| Formula | Symmetry | Method | Result |
|---|---|---|---|
| Mg4ScAlO7 | P63/mmc | SevenNet-0 (machine-learned potential) | lowest q = 0 optical phonon frequency ν_opt (minus sign if imaginary) 37.46 1/cm |
| Ba4CuPdSi6 | Fmm2 | r2SCAN | DOS within ~0.4 eV of EF 0.438 states/eV per atom; Hill-averaged shear modulus GH 35.51 GPa; modulus of elasticity (Hill average) 89.00 GPa; Poisson's ratio (Voigt–Reuss–Hill average) 0.253; longitudinal acoustic velocity (polycrystalline average) 4.724 km/s; speed of sound (shear waves, polycrystal) 2.716 km/s |